1. ordered PbS₀.₅Se₀.₅, isolated sheet: WC (remark: doubtful) VBM depth below vacuum 4.31 eV
2. CuNbO₃ (space group R3̄): PET-OMat-S (machine-learned potential) lowest zone-centre optic mode frequency (negative when imaginary) 49.58 cm-1
3. Zn₂Hg₂SSe₂Te (space group Amm2), lattice parameters set to Zn₂Cd₂SSe₂Te values: hybrid DFT (HSE06) calculated Eg (direct) 0.694 eV, 50th-percentile optical transition energy 5.333 eV
4. BeZn3TeS3 (space group R3m): DFT (r2SCAN) photon energy at which the absorption coefficient reaches 10 μm⁻¹ 3.720 eV, optical reflectance for 589 nm light 20.67 %, n(589 nm) 2.667, imaginary part of the refractive index at 589 nm 0.041, n(193 nm) 2.632, imaginary part of the refractive index at 193 nm 2.515